Computed values

Ta3N5 in the amorphous state, reaction Ta-N + NH3 → Ta-NH2 + H-N of one molecule with one Ta-N bond, after reaction at a representative 2.04 Å Ta–N bond, attacked Ta with 6 N neighbours, leaving N with 4 Ta at 99°, 112°, 127° to the bond
functional: r2SCAN+rVV10
remark: a learned potential made the glass; other bonds change too; the attacked bond doesn't fully break
distance of the departing nitrogen atom from the attacked tantalum atom: 2.13 Å
Ta(attacked)–N(molecule) distance: 2.22 Å
N(molecule)–H(transferred) distance: 3.31 Å
N(leaving)–H(transferred) distance: 1.05 Å